Computed values

crystal & case & method & remark & result \\
\hline
breaking of the germanium–germanium bond in GeH(OH)2-GeH3 (a molecular model of germanium) by the OH⁻ anion with the N(CH3)4⁺ cation in water & extra explicit H2O: 3, etchant: 1 mol/L, preassociated, mechanism: associative & LC-ωPBE-D3(BJ)/SMD//B3LYP-D4 & this method missed its lab check; the change with temperature is unreliable; ωB97M-V's barriers for Ge and SiGe are far above those from measured etch rates & log10 of the Eyring rate per bond in s⁻¹ (80 °C, 1 mol/L of preassociated etchant) 0.1 \\
H2PO4⁻-mediated cleavage of the Si–O bond of Si(OH)2-O in cyclic Si(OH)2O(SiH2O)2, a molecular model of strained SiO2, in water & 3 extra explicit H2O, [etchant] = 1 M, associative pathway & r2SCAN-D4/SMD//B3LYP-D4 & this method missed its lab check; the change with temperature is unreliable & log10 of the Eyring rate per bond in s⁻¹ (80 °C, 1 mol/L of etchant) 3.7; log10 of the Eyring rate per bond in s⁻¹ (160 °C, 1 mol/L of etchant) 3.5 \\
breaking of the Ge-Si bond in a cluster model of SiGe, Ge(SiH3)(OH)2-SiH3, on reaction with OH⁻ in the aqueous phase & etchant at 1 mol/L, no additional explicit waters, associative path & ωB97M-V/C-PCM//B3LYP-D4 & this method missed its lab check; the change with temperature is unreliable; with so few waters the barrier may be far off; ωB97M-V's barriers for Ge and SiGe are far above those from measured etch rates & log10 of the Eyring rate per bond in s⁻¹ (80 °C, 1 mol/L of etchant) 6.4 \\
OH⁻ attack on the Si-O bond of the cluster Si(OH)3-OC(O)CH3 representing deposited SiO2, aqueous phase & 3 extra explicit H2O, [etchant] = 1 M, associative pathway & PBE0-D3(BJ)/SMD//B3LYP-D4 & this method missed its lab check; the change with temperature is unreliable & log10 of the Eyring rate per bond in s⁻¹ (80 °C, 1 mol/L of etchant) 4.6 \\
Si-C scission of SiF3-CH2NH2 by HF2⁻ in water, modelling a low-k film before or after plasma exposure & 3 extra explicit H2O, [etchant] = 1 M, associative pathway & LC-ωPBE-D3(BJ)/SMD//B3LYP-D4 & this method missed its lab check; the change with temperature is unreliable & log10 of the Eyring rate per bond in s⁻¹ (80 °C, 1 mol/L of etchant) -6.4 \\
water attack that cleaves the Ti–N bond of the oxidized titanium nitride surface model Ti(OH)3-NHTi(OH)3 in an aqueous medium & model with 3 extra explicit waters, bond hydrolysis in pure water & ωB97M-V/C-PCM//B3LYP-D4 & this method missed its lab check; the change with temperature is unreliable; the metal has fewer neighbors than in many solids, so may react far more easily than its film; the metal may hold too few waters; ωB97M-V's barriers on metals are below measured ones; forms with a further bridge, which can be much lower, were left out & log10 of the Eyring rate per bond in s⁻¹ (80 °C, in pure water) 11.9; log10 of the Eyring rate per bond in s⁻¹ (160 °C, in pure water) 12.5 \\
OH⁻/N(CH3)4⁺ etching of the Si-H bond of Si(OH)3-H in water & extra explicit H2O: 3, etchant: 1 mol/L, preassociated, mechanism: associative & ωB97M-V/C-PCM//B3LYP-D4 & this method missed its lab check; the change with temperature is unreliable; B3LYP-D4 and ωB97M-V disagree, so the saddle may be misplaced & log10 of the Eyring rate per bond in s⁻¹ (80 °C, 1 mol/L of preassociated etchant) 5.2 \\
aqueous oxidation of the Ge-Ge bond of Ge(OGeH3)3-GeH3 (a cluster model of germanium under its native oxide) by H2O2 & reactants plus 3 explicit H2O, etchant conc. 1 M, multistep oxidative route & ωB97M-V/C-PCM//B3LYP-D4 & this method missed its lab check; the change with temperature is unreliable; ωB97M-V's barriers for Ge and SiGe are far above those from measured etch rates & log10 of the Eyring rate per bond in s⁻¹ (80 °C, 1 mol/L of etchant) -6.9 \\
cleavage of the Si–O bond by H3PO4 in water for the Si(OH)2F-OSiH3 cluster model of SiO2 & 4 extra explicit H2O, [etchant] = 1 M, associative pathway & ωB97M-V/C-PCM//B3LYP-D4 & this method missed its lab check; the change with temperature is unreliable & log10 of the Eyring rate per bond in s⁻¹ (80 °C, 1 mol/L of etchant) 0.4; log10 of the Eyring rate per bond in s⁻¹ (160 °C, 1 mol/L of etchant) 0.8 \\
the aqueous cleavage of the Zn-O bond of Zn(OH)(H2O)2-OZn(OH)(H2O)2 (a cluster model of an oxide of In, Ga, Zn or Sn, such as IGZO or ITO) by water (helped by NH3) & 3 further explicit waters, etchant at 1 mol/L, hydrolysis & LC-ωPBE-D3(BJ)/SMD//B3LYP-D4 & this method missed its lab check; the metal has fewer neighbors than in many solids, so may react far more easily than its film; the metal may hold too few waters; ωB97M-V's barriers on metals are below measured ones; forms with a further bridge, which can be much lower, were left out & log10 of the Eyring rate per bond in s⁻¹ (25 °C, 1 mol/L of etchant) 1.4 \\
the aqueous cleavage of the Hf-O bond of HfF3-OHf(OH)3 (a cluster model of HfO2) by HCl & 3 further explicit waters, etchant at 1 mol/L, its parts already together, a path on which the metal first binds the new group & PBE0-D3(BJ)/SMD//B3LYP-D4 & this method missed its lab check; the change with temperature is unreliable; the metal has fewer neighbors than in many solids, so may react far more easily than its film; the metal may hold too few waters; ωB97M-V's barriers on metals are below measured ones; forms with a further bridge, which can be much lower, were left out & log10 of the Eyring rate per bond in s⁻¹ (80 °C, 1 mol/L of preassociated etchant) 4.2 \\
F⁻ attack on an In(NH2)2(NH3)-NHIn(NH2)2(NH3) cluster representing InN with In–N bond rupture in aqueous medium & extra explicit waters: 3, etchant: 1 M, path: new group binds to the metal first & LC-ωPBE-D3(BJ)/SMD//B3LYP-D4 & this method missed its lab check; the change with temperature is unreliable; the metal has fewer neighbors than in many solids, so may react far more easily than its film; the metal may hold too few waters; ωB97M-V's barriers on metals are below measured ones; forms with a further bridge, which can be much lower, were left out & log10 of the Eyring rate per bond in s⁻¹ (80 °C, 1 mol/L of etchant) 5.4 \\